DFT results

| compound | symmetry | system | theory | remark | DOS within ~0.4 eV of EF [states/eV per atom] |
|---|---|---|---|---|---|
| Ba2CuO3 | Immm, No. 71 | phosphorus-for-copper substitution, 20% P | HSE | doubtful: the average over energy may be far from the value at the Fermi level itself, and can even change the other way | 0.094 |
| MgNNi | P42/mmc, No. 131 | tin-for-magnesium substitution, 1 in 8 | DFT-LDA | - | 0.581 |